Relaxed structures from a DFT study of interstitial O near the interface of Hf0.5Zr0.5O2/SiO2 on Si(001)

They can include metastable forms and reference structures, such as a clean host or a free molecule. Learned potentials proposed many of the starting structures, and made any amorphous part.

A periodic cell (H4Hf17O131Si122Zr16, charge -2), relaxed in HSE06:
290
Lattice="10.8885 0 0 0 10.8885 0 1.0861 -0.355 38.0228" pbc="T T T"
O 2.836 2.731 0.229
Si 4.001 3.868 0.327
Si 1.999 7.068 0.346
O 8.301 8.134 0.292
Si 9.446 9.284 0.293
Si 1.573 1.723 0.415
Si 4.104 9.415 0.437
Si 7.195 6.973 0.519
Si 7.483 1.814 0.582
Si 9.159 3.583 0.621
Si 0.235 8.151 1.538
Si 2.816 0.067 1.629
Si 8.46 0.036 1.727
Si 5.655 2.798 1.676
Si 2.993 5.484 1.726
Si 8.298 5.388 1.82
Si 5.618 8.199 1.754
Si 0.08 2.76 1.851
Si 4.256 1.39 2.986
Si 9.779 6.804 2.997
Si 1.517 9.534 2.994
Si 7.016 9.582 3.05
Si 1.533 4.165 3.064
Si 4.317 6.813 3.13
Si 9.762 1.305 3.198
Si 6.91 4.113 3.172
Si 5.609 0.033 4.382
Si 8.331 2.713 4.441
Si 2.905 2.751 4.368
Si 0.194 5.493 4.437
Si 2.893 8.199 4.383
Si 8.39 8.173 4.36
Si 5.622 5.477 4.532
Si 0.24 10.84 4.482
Si 1.585 1.379 5.773
Si 6.961 1.367 5.774
Si 4.228 4.088 5.792
Si 9.712 4.099 5.768
Si 7.04 6.846 5.792
Si 1.55 6.851 5.77
Si 4.265 9.55 5.756
Si 9.719 9.504 5.782
Si 2.928 0.025 7.143
Si 8.345 0.002 7.095
Si 5.613 2.733 7.121
Si 11.081 2.732 7.114
Si 2.89 5.48 7.119
Si 8.369 5.455 7.148
Si 5.642 8.197 7.121
Si 11.074 8.164 7.146
Si 4.292 1.382 8.504
Si 9.694 1.367 8.455
Si 1.54 4.122 8.465
Si 6.972 4.088 8.475
Si 4.274 6.815 8.473
Si 9.723 6.813 8.514
Si 1.55 9.533 8.477
Si 7.011 9.55 8.479
Si 5.675 0.023 9.838
Si 11.032 -0.019 9.799
Si 8.319 2.712 9.823
Si 2.933 2.795 9.804
Si 5.625 5.45 9.838
Si 2.93 8.184 9.833
Si 11.075 5.446 9.854
Si 8.343 8.177 9.851
Si 1.538 1.39 11.027
Si 4.291 4.11 11.244
Si 9.652 4.097 11.157
Si 1.563 6.82 11.185
Si 6.966 6.817 11.197
Si 4.345 9.529 11.169
Si 9.68 9.538 11.231
Si 6.997 1.361 11.255
Si 2.962 0.101 12.336
Si 11.026 2.663 12.374
Si 11.081 8.17 12.535
Si 5.65 2.733 12.623
Si 2.94 5.517 12.575
Si 8.315 5.466 12.55
Si 5.66 8.168 12.616
Si 8.297 -0.043 12.652
Si 1.664 9.613 13.649
Si 1.488 4.043 13.654
Si 4.248 1.318 13.888
Si 9.748 1.335 13.858
Si 9.705 6.825 13.905
Si 6.986 4.118 13.994
Si 4.236 6.895 14.037
Si 6.985 9.479 14.123
Si 0.526 0.18 15.043
Si 2.577 2.52 15.01
Si 10.903 5.179 15.03
Si 3.265 8.785 15.134
Si 8.69 2.954 15.153
Si 5.073 10.405 15.181
Si 5.829 5.732 15.322
Si 8.214 7.848 15.45
O 1.528 1.376 15.525
O 9.806 4.077 15.594
O 7.023 6.771 15.689
H 0.798 5.803 16.114
O 2.994 3.389 16.309
O 11.102 10.17 16.371
O 8.142 2.172 16.465
H 5.333 -0.064 16.586
O 2.467 8.686 16.579
O 5.179 5.338 16.748
O 8.848 8.075 16.941
Si 1.201 9.34 17.382
Si 2.533 3.422 17.869
O 6.444 3.42 17.93
Si 7.872 2.654 18.001
O 1.043 4.074 17.989
O 9.964 5.891 17.963
O 11.226 8.161 18.035
Si 5.332 4.57 18.169
Si 9.77 7.48 18.165
O 2.476 1.905 18.361
O 9.219 3.463 18.406
O 1.748 10.311 18.518
O 3.809 4.144 18.58
Si 10.471 4.49 18.633
O 7.613 1.397 18.938
O 5.963 5.48 19.33
Si 1.87 0.798 19.353
O 9.133 7.787 19.62
O 11.296 1.338 19.841
O 6.675 10.113 20.07
O 10.716 4.663 20.193
Si 7.524 0.578 20.335
O 2.815 0.591 20.606
O 9.089 0.274 20.71
Si 6.411 5.185 20.885
O 7.868 4.543 21.104
Si 10.401 1.072 21.162
Si 9.346 7.99 21.235
Hf 6.08 8.776 21.41
O 5.289 4.163 21.491
O 6.398 6.671 21.523
O 6.964 1.403 21.588
O 10.464 9.023 21.609
O 3.364 5.886 21.738
O 4.172 8.397 21.765
Zr 9.762 4.516 21.894
O 10.029 2.421 22.041
O 9.515 6.583 22.045
O 8.005 8.479 22.019
O 2.869 3.236 22.185
O 11.311 0.391 22.323
Si 3.912 4.46 22.264
O 1.658 7.802 22.253
Si 3.154 7.34 22.449
Hf 2.741 1.11 22.509
O 6.073 9.952 22.938
O 4.547 0.902 23.17
O 11.344 4.797 23.213
Zr 0.715 9.255 23.23
Zr 7.658 6.758 23.418
O 2.546 10.125 23.425
Hf 6.61 0.961 23.498
O 6.444 5.147 23.758
O 1.55 1.971 23.878
O 3.881 4.644 23.914
O 8.884 4.924 23.939
Hf 10.435 1.665 24.14
O 3.49 7.299 24.076
O 8.372 1.988 24.2
O 6.094 7.694 24.218
Hf 1.923 3.912 24.304
Zr 4.414 9.884 24.334
O 5.909 2.4 24.69
O 10.647 -0.19 24.799
Zr 10.514 6.023 24.821
O 8.952 7.491 24.802
O 11.557 7.881 24.77
Zr 7.411 3.788 24.989
Hf 5.099 6.099 25.005
O 6.231 10.637 25.317
O 10.991 3.2 25.4
O 1.51 5.572 25.512
O 3.725 0.529 25.557
O 5.566 4.282 26.047
O 3.703 8.932 26.041
O 2.699 3.135 26.073
Hf 2.238 7.429 26.11
O 7.005 6.121 26.23
Zr 4.532 2.447 26.25
O 3.878 6.243 26.619
O 9.903 5.935 26.682
O 8.646 9.721 26.702
Hf 8.47 7.558 26.818
O 7.871 3.506 26.931
Hf 10.54 10.451 26.894
O 1.521 0.801 27.099
O 9.976 1.484 27.078
O 1.32 9.146 27.052
Zr 6.647 10.374 27.223
Hf 0.908 2.692 27.284
Zr 3.122 10.434 27.29
O 4.932 0.979 27.623
O 6.781 8.384 27.646
Zr 6.557 4.848 27.859
O 4.868 3.543 28.234
O 1.961 6.904 28.171
O 10.037 7.851 28.157
O 7.38 1.022 28.273
O 10.329 3.895 28.319
Hf 8.865 2.435 28.463
O 2.173 3.761 28.487
Zr 3.327 5.405 28.512
O 4.806 9.562 28.539
O 8.067 6.09 28.615
Hf 9.986 5.834 28.878
O 5.245 6.12 28.967
O 10.522 10.351 28.961
Zr 11.693 8.558 29.156
O 2.441 9.934 29.267
Zr 5.701 1.886 29.415
Hf 5.817 7.97 29.37
O 11.703 1.904 29.502
O 7.271 3.445 29.476
O 3.716 1.54 29.965
O 11.093 6.911 30.291
O 5.805 0.175 30.37
O 9.177 1.908 30.408
Hf 2.31 2.902 30.357
O 3.006 5.072 30.456
O 7.377 8.238 30.49
Hf 3.992 10.341 30.476
Zr 10.84 0.502 30.716
O 9.5 4.709 30.885
O 4.58 8.416 30.961
O 11.481 9.389 31.082
O 5.772 2.83 31.407
Zr 7.878 3.307 31.501
O 1.019 3.816 31.712
O 1.843 1.046 31.766
Si 7.671 8.473 32.04
Si 10.537 4.556 32.093
O 7.145 5.057 32.236
O 3.383 3.415 32.291
O 2.377 7.292 32.316
Hf 11.058 7.87 32.273
O 9.094 7.859 32.395
O 7.474 10.013 32.436
O 9.847 0.274 32.478
Zr 2.463 5.258 32.492
O 3.303 9.948 32.595
Si 4.78 2.733 32.67
O 7.699 1.794 32.776
O 11.173 5.843 32.817
O 6.48 7.693 32.923
Si 8.351 0.344 33.037
Si 2.778 0.555 32.995
O 4.277 1.232 33.041
Hf 4.062 8.016 32.975
O 4.746 6.025 33.051
O 9.779 3.595 33.202
Si 6.387 6.039 33.222
O 5.388 3.436 34.021
O 11.182 8.754 34.074
O 2.023 0.742 34.408
O 2.439 5.305 34.483
O 8.18 0.127 34.667
O 7.182 5.917 34.659
Si 9.992 3.44 34.836
O 3.428 7.728 34.886
O 11.504 2.845 35.2
O 8.796 2.538 35.416
O 9.64 4.913 35.414
O 9.292 7.47 35.431
Si 1.964 1.917 35.516
O 3.459 2.58 35.511
Si 5.072 2.866 35.506
Si 2.481 6.55 35.492
Si 10.774 8.171 35.49
Si 8.499 6.073 35.587
Si 7.773 1.302 35.671
O 6.171 1.66 35.681
O 11.878 7.067 35.905
O 10.783 9.262 36.742
O 5.396 3.857 36.774
O 1.869 1.233 37.003
O 2.933 5.95 36.958
O 7.885 5.993 37.103
O 8.108 0.819 37.18
H 10.74 3.663 37.325
H 5.845 9.632 37.257
O 4.094 7.941 38.015

A periodic cell (H4Hf17O131Si122Zr16, charge -1, net moment 1 μB), relaxed in HSE06:
290
Lattice="10.8885 0 0 0 10.8885 0 1.0861 -0.355 38.0228" pbc="T T T"
O 3.01 8.298 0.003
O 2.83 2.741 0.257
Si 3.998 3.873 0.31
Si 2.003 7.067 0.324
O 8.304 8.139 0.321
Si 9.446 9.287 0.277
Si 1.57 1.726 0.403
Si 4.111 9.421 0.42
Si 7.199 6.972 0.508
Si 7.487 1.82 0.56
Si 9.166 3.59 0.602
Si 0.241 8.152 1.548
Si 2.822 0.07 1.628
Si 8.459 0.043 1.731
Si 5.658 2.801 1.68
Si 2.991 5.487 1.736
Si 8.306 5.386 1.821
Si 5.621 8.205 1.752
Si 0.076 2.764 1.853
Si 4.257 1.394 2.979
Si 9.781 6.805 2.991
Si 1.521 9.54 2.99
Si 7.018 9.583 3.043
Si 1.533 4.165 3.057
Si 4.318 6.821 3.124
Si 9.761 1.31 3.197
Si 6.912 4.117 3.17
Si 5.613 0.038 4.386
Si 2.907 2.752 4.375
Si 0.194 5.494 4.444
Si 2.895 8.206 4.391
Si 8.391 8.175 4.366
Si 8.331 2.719 4.451
Si 5.621 5.481 4.535
Si 0.241 10.843 4.486
Si 1.584 1.381 5.774
Si 6.962 1.37 5.776
Si 4.229 4.092 5.792
Si 9.713 4.103 5.772
Si 7.039 6.848 5.792
Si 1.551 6.853 5.77
Si 9.721 9.507 5.782
Si 4.268 9.556 5.757
Si 2.929 0.029 7.15
Si 8.346 0.004 7.103
Si 5.613 2.737 7.129
Si 11.082 2.735 7.123
Si 2.891 5.483 7.126
Si 5.643 8.2 7.128
Si 8.368 5.459 7.156
Si 11.074 8.166 7.152
Si 4.292 1.386 8.507
Si 9.694 1.37 8.459
Si 1.54 4.124 8.469
Si 6.973 4.091 8.479
Si 4.276 6.818 8.476
Si 9.722 6.817 8.518
Si 1.551 9.535 8.48
Si 7.012 9.553 8.483
Si 5.675 0.026 9.845
Si 11.033 -0.017 9.807
Si 8.319 2.714 9.833
Si 2.934 2.798 9.813
Si 5.625 5.453 9.847
Si 2.931 8.188 9.84
Si 11.075 5.449 9.861
Si 8.343 8.18 9.86
Si 1.539 1.391 11.032
Si 9.651 4.101 11.162
Si 1.563 6.823 11.188
Si 6.967 6.819 11.204
Si 4.348 9.53 11.172
Si 9.68 9.54 11.236
Si 6.997 1.363 11.26
Si 4.292 4.112 11.25
Si 2.963 0.104 12.345
Si 11.026 2.666 12.383
Si 11.081 8.171 12.542
Si 5.651 2.736 12.634
Si 2.939 5.52 12.582
Si 8.314 5.467 12.563
Si 5.661 8.172 12.626
Si 8.296 -0.042 12.66
Si 1.487 4.048 13.657
Si 1.665 9.613 13.652
Si 4.249 1.32 13.896
Si 9.749 1.335 13.86
Si 9.707 6.827 13.912
Si 6.985 4.119 14.004
Si 4.234 6.9 14.038
Si 6.985 9.482 14.131
Si 2.576 2.526 15.019
Si 10.907 5.182 15.043
Si 0.525 0.179 15.052
Si 3.263 8.788 15.145
Si 8.691 2.951 15.165
Si 5.075 10.41 15.193
Si 5.823 5.736 15.334
O 1.526 1.379 15.518
Si 8.217 7.85 15.461
O 9.808 4.076 15.587
O 7.024 6.773 15.677
H 0.804 5.807 16.122
O 2.992 3.399 16.308
O 11.103 10.164 16.369
O 8.147 2.162 16.468
H 5.339 -0.057 16.596
O 2.463 8.682 16.58
O 5.165 5.358 16.753
O 8.849 8.075 16.944
Si 1.199 9.337 17.393
Si 2.532 3.423 17.875
O 6.45 3.441 17.892
Si 7.867 2.658 18.004
O 1.042 4.075 17.985
O 9.964 5.887 17.953
O 11.225 8.156 18.035
Si 5.332 4.577 18.172
Si 9.769 7.474 18.175
O 2.478 1.902 18.346
O 9.22 3.461 18.398
O 1.75 10.314 18.515
O 3.812 4.143 18.579
Si 10.47 4.49 18.637
O 7.583 1.412 18.941
O 5.967 5.48 19.33
Si 1.876 0.802 19.354
O 9.127 7.78 19.622
O 11.304 1.348 19.836
O 6.677 10.11 20.063
O 10.715 4.667 20.192
Si 7.522 0.577 20.334
O 2.825 0.594 20.6
O 9.094 0.281 20.681
Si 6.412 5.184 20.889
O 7.868 4.539 21.097
Si 10.402 1.075 21.154
Si 9.343 7.99 21.239
Hf 6.077 8.776 21.408
O 5.287 4.162 21.486
O 6.4 6.671 21.523
O 6.971 1.395 21.593
O 10.462 9.025 21.6
O 3.361 5.883 21.732
O 4.17 8.393 21.755
Zr 9.759 4.515 21.898
O 10.027 2.421 22.035
O 9.512 6.583 22.046
O 8.003 8.482 22.021
O 2.868 3.234 22.179
O 1.655 7.802 22.246
O 11.31 0.39 22.314
Si 3.91 4.459 22.259
Si 3.151 7.338 22.442
Hf 2.743 1.11 22.508
O 6.067 9.948 22.936
O 4.546 0.902 23.17
O 11.342 4.796 23.21
Zr 0.714 9.254 23.224
Zr 7.655 6.76 23.421
O 2.545 10.124 23.42
Hf 6.609 0.956 23.503
O 6.442 5.146 23.754
O 1.549 1.97 23.874
O 3.879 4.642 23.91
O 8.882 4.922 23.936
Hf 10.433 1.664 24.134
O 3.488 7.299 24.07
O 8.371 1.988 24.198
O 6.091 7.693 24.22
Hf 1.922 3.911 24.3
Zr 4.41 9.88 24.331
O 5.908 2.397 24.692
O 10.645 -0.191 24.793
Zr 10.513 6.022 24.818
O 8.952 7.491 24.801
O 11.556 7.88 24.764
Zr 7.408 3.787 24.986
Hf 5.094 6.096 25.001
O 6.228 10.634 25.316
O 10.989 3.199 25.396
O 1.508 5.57 25.51
O 3.721 0.528 25.554
O 5.561 4.28 26.045
O 3.699 8.93 26.039
O 2.697 3.134 26.07
Hf 2.234 7.428 26.104
Zr 4.529 2.442 26.248
O 7.006 6.117 26.225
O 3.875 6.242 26.617
O 9.901 5.933 26.68
O 8.642 9.72 26.7
Hf 8.469 7.555 26.814
O 7.869 3.504 26.93
Hf 10.537 10.451 26.887
O 1.314 9.144 27.048
O 1.517 0.801 27.094
O 9.973 1.484 27.074
Zr 6.646 10.37 27.22
Hf 0.905 2.692 27.277
Zr 3.117 10.434 27.283
O 4.922 0.971 27.625
O 6.78 8.379 27.643
Zr 6.553 4.845 27.854
O 4.865 3.536 28.231
O 1.955 6.901 28.168
O 10.034 7.849 28.157
O 7.375 1.022 28.265
O 10.326 3.892 28.319
Hf 8.862 2.433 28.457
O 2.17 3.757 28.486
Zr 3.322 5.404 28.503
O 4.805 9.549 28.543
O 8.062 6.087 28.614
Hf 9.981 5.833 28.871
O 5.24 6.113 28.965
O 10.519 10.349 28.957
Zr 11.691 8.558 29.148
O 2.438 9.934 29.262
Zr 5.698 1.883 29.408
Hf 5.824 7.959 29.365
O 11.699 1.9 29.502
O 7.267 3.441 29.474
O 3.715 1.534 29.978
O 11.087 6.91 30.293
O 5.81 0.173 30.363
O 9.169 1.905 30.409
Hf 2.307 2.897 30.353
O 3.003 5.073 30.455
O 7.38 8.231 30.493
Hf 4 10.33 30.46
Zr 10.836 0.499 30.71
O 9.493 4.705 30.888
O 4.585 8.407 30.963
O 11.481 9.389 31.078
O 5.773 2.824 31.406
Zr 7.876 3.301 31.492
O 1.017 3.817 31.708
O 1.831 1.052 31.774
Si 7.668 8.473 32.041
Si 10.535 4.555 32.09
O 7.146 5.051 32.242
O 3.38 3.415 32.291
O 2.375 7.293 32.317
Hf 11.053 7.866 32.256
O 9.092 7.865 32.409
O 7.463 10.013 32.438
O 9.843 0.267 32.477
Zr 2.46 5.258 32.475
O 3.306 9.949 32.589
Si 4.776 2.731 32.663
O 7.699 1.797 32.79
O 11.168 5.841 32.818
O 6.479 7.691 32.927
Si 8.347 0.341 33.03
Si 2.777 0.553 32.988
Hf 4.064 8.017 32.963
O 4.273 1.236 33.056
O 4.744 6.024 33.053
O 9.785 3.589 33.204
Si 6.384 6.038 33.218
O 5.385 3.438 34.017
O 11.194 8.744 34.071
O 2.026 0.735 34.41
O 2.432 5.299 34.481
O 8.181 0.121 34.667
O 7.18 5.917 34.663
Si 9.994 3.437 34.831
O 3.432 7.728 34.891
O 11.504 2.843 35.211
O 8.804 2.535 35.432
O 9.642 4.907 35.42
O 9.299 7.466 35.446
Si 1.964 1.915 35.505
O 3.46 2.576 35.53
Si 5.071 2.863 35.492
Si 2.483 6.548 35.476
Si 10.783 8.162 35.48
Si 8.503 6.069 35.575
Si 7.773 1.302 35.657
O 6.172 1.664 35.688
O 11.888 7.07 35.927
O 10.783 9.261 36.738
O 5.393 3.857 36.77
O 1.866 1.233 37.003
O 2.941 5.941 36.951
O 7.89 5.99 37.102
O 8.098 0.813 37.177
H 5.845 9.633 37.237
H 10.764 3.685 37.32
